Task: estimate the LAK on r²SCAN geometries result for an In atom (neighbours O at 2.10, 2.21, 2.22 and 2.28 Å; H at 1.77 Å; nearest metal Ga at 3.29 Å; 1.77 Å from the defect) at interstitial H (charge -1; as H on metal; nearest metals In at 1.8 Å, Ga at 2.7 Å, In at 2.8 Å, Ga at 2.9 Å and Ga at 3.1 Å) in amorphous In-Ga oxide (In:Ga = 1:1) (remark: such values missed their lab check, which had only other elements; a learned potential made the glass; usually not the lowest form at this charge; the sign means little, as η is near 1).
Answer: indium-115 quadrupolar coupling C_Q 284 MHz and quadrupole asymmetry parameter η 0.98

Q: What does ωB97M-V//ωB97X-D3(BJ) give for gaseous VCl4?
A: The 2S+1 (ground state) is 2.

Task: estimate the scalar-relativistic r²SCAN result for an isolated pair of neutral Li and Al atoms (lowest electronic state found, the interaction energy over the bare nuclei's repulsion) (remark: not checked against measurements).
Answer: φ(r = 2 Å) 3.99e-05 and φ(r = 2.2 Å) -0.00236

Task: estimate the r²SCAN + a Boltzmann size-effect model result for D022 Al3Ta (space group I4/mmm) ((110) top surface, current along [1-11], single crystal with fully diffuse surfaces, D022 structure) (remark: not checked against measurements; its bulk resistivity comes from a calculation that missed its lab check).
Answer: thin-film resistivity at 295 K and 5 nm thickness 69.5 μΩ·cm, thin-film resistivity at 295 K and 10 nm thickness 50.0 μΩ·cm and thin-film resistivity at 295 K and 20 nm thickness 38.4 μΩ·cm

Q: What does PBEsol on r²SCAN+rVV10 geometries give for Mg-substituted perovskite SrTiO3 (1 Mg on Sr sites per 4 formula units) (stress-free, space group Pm, pseudocubic axes a ≤ b ≤ c) (remark: this method missed its lab check)?
A: The clamped-ion permittivity ε∞,a is 5.85, the clamped-ion permittivity along the b axis is 5.73 and the high-frequency dielectric constant along c is 5.10.

Task: estimate the ωB97M-V/SMD//B3LYP-D4 with no outer waters result for the [Ru(C2H4NO2)2(H2O)2]⁺ cation in water (octahedral, doublet, ligand bound by 2 amine N and 2 carboxyl O; ligand, in any protonation state: glycinate).
Answer: ε_HOMO -9.604 eV, LUMO eigenvalue (state may have diffuse character) -0.905 eV, solvation free energy (continuum model) -483.5 kJ/mol and μ (center-of-mass origin) 24.28 D

Q: What does r²SCAN+rVV10//rev-vdW-DF2 give for the (110) face of VAl3 intermetallic (space group I4/mmm) (outer planes as cut: AlV/Al2/AlV/Al2 at depths of 0.0/1.3/2.7/4.0 Å, axes: 3.8 × 3.8 × 8.3 Å) (remark: not checked against measurements)?
A: The E_vac − EF is 4.45 eV.

Q: What does optB88-vdW//rev-vdW-DF2 give for the reaction Ru(EtCp)(dmpd)* → Ru(EtCp)* + dmpd* on Ru(0001) precovered with 5.0 O per nm² (1.59 nm² cell, dmpd: 2,4-dimethylpentadienyl) (remark: the same calculation in rev-vdW-DF2 missed its lab check on clean surfaces' barriers; the barrier may be too high, as the path starts above the reactants' lowest state; the path may rise further; only an estimate, as no saddle converged)?
A: The Ea from the adsorbed reactant is 2.19 eV and the energy of the activated complex relative to the reactant in the gas phase is 0.45 eV.

Task: estimate the harmonic transition-state theory on RPBE//rev-vdW-DF2 result for the reaction CH2NH* → CHNH* + H* on Mo(321).
Answer: base-10 logarithm of the forward reaction rate constant in s⁻¹ at 200 °C 9.3, base-10 logarithm of the forward reaction rate constant in s⁻¹ at 300 °C 10.0, base-10 logarithm of the forward reaction rate constant in s⁻¹ at 400 °C 10.5, log10 of the reverse rate constant in s⁻¹ at 300 °C, per site at unit coverages 5.2 and reactive sticking coefficient at 300 °C (log10) 0.0

Task: estimate the r²SCAN+rVV10 result for wurtzite AlN with Mg on 16.7% of the cation sites and Ta on 8.33% of the cation sites ((0001) film at +2% biaxial strain, one quasi-random Al36Mg8Ta4N48 cell) (remark: not checked against measurements).
Answer: a-axis lattice constant 3.243 Å and unit-cell dimension along the c axis 4.937 Å

Q: What does ωB97M(2)//PBE0-D3(BJ) give for the gas-phase reaction Se(iBu)Cl → SeCl + iBu?
A: The ΔH_diss(298 K) of the bond is 268.5 kJ/mol.

Q: What does PBE0-D3(BJ)//ωB97X-D3(BJ) give for the exchange reaction HfF4(g) + TiCl4(g) → HfClF3(g) + TiCl3F(g) (remark: not checked against measurements)?
A: The heat of reaction ΔH at 298 K is -2.1 kJ/mol.

Q: What does CCSD(T)//ωB97X-D3(BJ) give for the polar dissociation of an isolated IrCl(OH) molecule to Ir(OH)⁺ and Cl⁻ by electron impact (remark: not checked against measurements)?
A: The thermodynamic threshold (T = 0 K) is 9.21 eV.

Task: estimate the ωB97M-V//ωB97X-D3(BJ) result for gaseous BCl2(NEtMe) (name: dichloro(ethylmethylamino)borane).
Answer: nitrogen 2p content of the orbital vacated by vertical electron removal 58 %, chlorine 3p content of the orbital vacated by vertical electron removal 15 %, hydrogen 1s content of the orbital vacated by vertical electron removal 11 %, carbon 2p content of the orbital vacated by vertical electron removal 10 %, boron 2p content of the orbital vacated by vertical electron removal 4 % and root-mean-square orbital radius r_rms of the electron removed by vertical ionization 1.8 Å

Q: What does LAK on r²SCAN geometries give for 3C-SiC (F-43m) with Te on 3.12% of the C sites (1.5×10²¹ cm⁻³) (periodic array of neutral dopants, at the undoped r2SCAN lattice, no spin-orbit coupling) (remark: the same calculation in HSE06 missed its lab check)?
A: The calculated doped-minus-undoped band gap difference using the host-like band edges is -0.373 eV.

Task: estimate the rev-vdW-DF2 on r²SCAN+rVV10 geometries result for the reaction Si-C + HF → Si-F + H-C of one molecule with one Si-C bond in hydrogenated a-SiCN containing 39 atom % H (Si36N22C28H54 supercell) (at one 1.85 Å bond picked as typical, with the attacked Si bonded to 1 H, 1 N and 2 C, and the leaving C to 1 H and 3 Si at angles of 106°, 110° and 116° to the bond) (remark: not checked against measurements; the glass is a bond-switching model).
Answer: initial-state energy (molecule next to the bond) referenced to the free gas and the bare glass -0.66 eV